Relaxed structures from a DFT study of the reaction SiH3Cl* → SiH2Cl* + H* on Ni/Si-terminated NiSi(111) precovered with 1.9 (Cp) per nm²

They can include metastable forms and reference structures, such as a clean host or a free molecule. Learned potentials proposed many of the starting structures, and made any amorphous part.

A slab (C15H15Ni56Si64), relaxed in rev-vdW-DF2 with the first 68 atoms held:
150
Lattice="12.7812 0 0 -2.3901 12.0786 0 0 0 25" pbc="T T F"
Si 12.391 1.375 6
Si 5.402 4.395 6
Si 11.195 7.415 6
Si 4.207 10.434 6
Ni 7.761 0.351 6.214
Ni 0.773 3.371 6.214
Ni 6.566 6.391 6.214
Ni -0.422 9.41 6.214
Si 2.795 2.331 6.349
Si 8.588 5.351 6.349
Si 1.6 8.37 6.349
Si 7.393 11.39 6.349
Si 8.068 2.721 6.425
Si 1.08 5.741 6.425
Si 6.873 8.76 6.425
Si -0.115 11.78 6.425
Ni 10.09 1.681 6.56
Ni 3.102 4.701 6.56
Ni 8.895 7.721 6.56
Ni 1.907 10.74 6.56
Si 5.46 0.657 6.774
Si 11.253 3.677 6.774
Si 4.265 6.697 6.774
Si 10.058 9.716 6.774
Ni 4.741 2.824 7.511
Ni 10.534 5.844 7.511
Ni 3.546 8.863 7.511
Ni 9.339 11.883 7.511
Ni 1.213 1.257 7.78
Ni 7.007 4.277 7.78
Ni 0.018 7.296 7.78
Ni 5.811 10.316 7.78
Si 7.483 0.404 8.517
Si 0.494 3.424 8.517
Si 6.288 6.443 8.517
Si -0.701 9.463 8.517
Ni 8.646 2.4 8.731
Ni 1.658 5.42 8.731
Ni 7.451 8.439 8.731
Ni 0.463 11.459 8.731
Si 10.668 1.36 8.866
Si 3.16 1.75 8.942
Si 3.68 4.379 8.866
Si 8.953 4.77 8.942
Si 9.473 7.399 8.866
Si 1.965 7.789 8.942
Si 2.485 10.419 8.866
Si 7.758 10.809 8.942
Ni 5.182 0.71 9.077
Ni 10.975 3.73 9.077
Ni 3.987 6.749 9.077
Ni 9.78 9.769 9.077
Si 6.345 2.706 9.291
Si -0.643 5.725 9.291
Si 5.15 8.745 9.291
Si -1.838 11.765 9.291
Ni -0.167 1.853 10.028
Ni 5.627 4.873 10.028
Ni -1.362 7.892 10.028
Ni 4.432 10.912 10.028
Ni 9.087 0.286 10.296
Ni 2.099 3.305 10.296
Ni 7.892 6.325 10.296
Ni 0.903 9.345 10.296
Si 8.368 2.453 11.033
Si 1.38 5.472 11.033
Si 7.173 8.492 11.033
Si 0.185 11.512 11.033
Ni 3.733 1.455 11.247
Ni 9.534 4.447 11.226
Ni 2.537 7.492 11.274
Ni 8.333 10.514 11.262
Si 5.764 0.417 11.375
Si 11.051 0.762 11.422
Si 11.548 3.4 11.381
Si 4.571 6.415 11.399
Si 10.327 9.431 11.389
Si 2.848 9.863 11.394
Si 4.063 3.79 11.494
Si 9.841 6.786 11.458
Ni 6.094 2.75 11.603
Ni -0.905 5.736 11.561
Ni 4.859 8.77 11.551
Ni -2.097 11.779 11.566
Si 1.465 1.722 11.819
Si 7.247 4.761 11.777
Si 0.246 7.76 11.819
Si 6.061 10.76 11.844
Ni 6.506 6.928 12.538
Ni 7.665 0.877 12.614
Ni 0.67 3.91 12.614
Ni -0.549 9.948 12.612
Ni 9.937 2.31 12.769
Ni 2.98 5.405 12.802
Ni 8.737 8.318 12.822
Ni 1.753 11.435 12.762
Ni 11.613 0.354 13.628
Si 3.457 1.425 13.641
Si 9.22 4.342 13.631
Si 2.193 7.432 13.649
Ni 3.317 9.471 13.581
Ni 4.651 3.465 13.735
Ni 10.434 6.389 13.668
Si 8.029 10.404 13.657
Si 11.825 2.713 13.929
Si 5.269 8.377 13.908
Si 10.619 8.764 13.934
Si 3.664 11.785 13.915
Ni 1.123 1.721 14.044
Ni 6.89 4.753 13.961
Si 4.92 5.864 14.028
Si 6.849 2.532 14.095
Si -0.181 5.519 14.053
Ni -0.095 7.757 14.065
Ni 5.691 10.644 14.088
Si -1.392 11.567 14.05
Si 9.394 0.626 14.187
Si 2.41 3.732 14.197
Si 8.206 6.567 14.23
Si 1.157 9.797 14.191
C 6.227 0.323 15.736
C 12.022 3.356 15.745
C 7.191 1.544 15.762
C 0.179 4.598 15.755
C 10.813 9.394 15.751
C -1.046 10.645 15.761
C 8.624 0.935 15.918
C 1.627 4.034 15.924
C 0.407 10.092 15.928
C 0.113 2.213 16.194
C -1.09 8.256 16.201
C 4.672 11.235 16.199
H 5.28 0.478 16.272
C 1.427 2.587 16.293
H 11.083 3.488 16.302
C 0.222 8.64 16.296
H 9.867 9.509 16.299
C 5.996 11.571 16.294
H 12.493 1.239 16.478
H 11.294 7.284 16.495
H 4.247 10.273 16.487
H 9.265 1.494 16.617
H 6.97 2.211 16.613
H 2.256 4.609 16.62
H -0.061 5.27 16.598
H 1.03 10.671 16.627
H -1.292 11.317 16.602
H 2.233 1.952 16.667
H 1.034 8.014 16.671
H 6.78 10.918 16.681
